DFT results

Within ωB97M-V//r2SCAN+rVV10, the reaction Zr* + 4 F* + 2 Zn(C2H5)2(g) → Zr vacancy + ZrF2(C2H5)2(g) + 2 ZnF(C2H5)(g) at a top Zr atom (originally bonded to 6 F; already out on the surface, 6.4 Å from its lattice site) on fluorine-terminated m-ZrO2(-111) with a F surface density of 18.0 nm⁻² (after surface restructuring, in a cell of 1.33 nm²) (remark: r2SCAN+rVV10 missed its lab check on which materials etch; the surface has many rebuilt forms, and lower ones may exist; the surface is metastable, as it has a lower form) is found to have a net reaction energy per atom removed of 4.94 eV. The reaction Zr* + 4 F* + 3 HCOOH(g) → ZrF(HCOO)3(g) + 3 HF(g) at the added Zr atom (originally bonded to 6 F) on β-ZrF4(100) with one added ZrF4 unit (1.54 nm^2 surface supercell) was studied in RPBE//r2SCAN+rVV10 (remark: r2SCAN+rVV10 missed its lab check on which materials etch), where its net reaction energy per atom removed equals 1.09 eV.